First-principles data

[r2SCAN+SOC] Nb2Ti3C5(100) surface (space group C2/m, #12), slab thickness = 13.3 Å: specific surface energy = 3.85 J m-2
[WC] YGa3(111) surface (space group Pm-3m, #221), slab thickness = 9.7 Å (remark: doubtful: it includes the strain energy of another functional's geometry): specific surface energy = 1.06 J m-2
[HSE06] ordered In0.6Al0.4Sb(100) surface (space group Imm2, #44), slab thickness = 4.5 Å: specific surface energy = 0.41 J m-2
[HSE12] NbW2Mo (space group F-43m), (110) surface, 4.5 Å film (remark: doubtful: it includes the strain energy of another functional's geometry): specific surface energy = 3.33 J m-2
[r2SCAN] ZrCuSn(11-20) surface (space group P-6m2, #187), slab thickness = 4.4 Å: specific surface energy = 1.43 J m-2
[HSE06] SrMgAg5(100) surface (space group I-4m2, #119), slab thickness = 10.8 Å (remark: doubtful: it includes the strain energy of another functional's geometry): specific surface energy = 0.81 J m-2
[LDA] CoNi3Cu2(110) surface (space group P4mm, #99), slab thickness = 5.2 Å (remark: doubtful: it includes the strain energy of another functional's geometry): specific surface energy = 2.99 J m-2
[PBEsol] W2Co3Pt4(110) surface (space group C2/m, #12), slab thickness = 10.3 Å: specific surface energy = 3.08 J m-2
[r2SCAN] ordered LaP0.2As0.8(010) surface (space group Immm, #71), slab thickness = 6.1 Å: specific surface energy = 0.62 J m-2
[PBEsol] In6Ga2Bi (space group C2/m), (100) surface, 9.6 Å film: specific surface energy = 0.47 J m-2
[PBEsol] Pt3Cu2In (space group Cmmm), (010) surface, 18.1 Å film: specific surface energy = 1.60 J m-2
[HISS] YFe2Ge2 (space group I4/mmm), (100) surface, 7.9 Å film (remark: doubtful: it includes the strain energy of another functional's geometry): specific surface energy = 0.35 J m-2
[LDA] ordered Rb0.5K2.5As(11-20) surface (space group P3m1, #156), slab thickness = 5.8 Å (remark: doubtful: it includes the strain energy of another functional's geometry): specific surface energy = 0.20 J m-2
[r2SCAN] CaMgPd (space group Pnma), (001) surface, 12.6 Å film: specific surface energy = 0.91 J m-2
[HSE06] TiTa2Nb2(100) surface (space group C2/m, #12), slab thickness = 20.0 Å (remark: doubtful: it includes the strain energy of another functional's geometry): specific surface energy = 2.87 J m-2
[HISS] Sr2Au3Ga6 (space group P-62m), (10-10) surface, 6.8 Å film (remark: doubtful: it includes the strain energy of another functional's geometry): specific surface energy = 0.89 J m-2
[HISS] LaPdSn2(100) surface (space group Cmcm, #63), slab thickness = 6.7 Å (remark: doubtful: it includes the strain energy of another functional's geometry): specific surface energy = 1.07 J m-2
[PET-OMat-S (machine-learned potential)] ordered MgSe0.5Te0.5(11-20) surface (space group R3m, #160), slab thickness = 6.6 Å: specific surface energy = 0.36 J m-2
[vdW-DF-C09] CuZn3Ga (space group Cmcm), (010) surface, 11.5 Å film (remark: doubtful: it includes the strain energy of another functional's geometry): specific surface energy = 1.60 J m-2
[BEEF-vdW] K2PuCl6(110) surface (space group C2/m, #12), slab thickness = 17.6 Å (remark: doubtful: it includes the strain energy of another functional's geometry): specific surface energy = 0.12 J m-2
[PBEsol] Ca2Pd6Sb(100) surface (space group C2/m, #12), slab thickness = 14.2 Å: specific surface energy = 1.25 J m-2
[PET-OMat-S+D3(BJ) (machine-learned potential)] SrSnO3(11-20) surface (space group R-3c, #167), slab thickness = 5.8 Å: specific surface energy = 1.17 J m-2
[TM] AlGeP (space group P3m1), (11-20) surface, 7.8 Å film (remark: doubtful: it includes the strain energy of another functional's geometry): specific surface energy = 1.05 J m-2
[r2SCAN+rVV10] half-Heusler NbCoGe(110) surface, slab thickness = 6.0 Å (remark: doubtful: it includes the strain energy of another functional's geometry): specific surface energy = 2.91 J m-2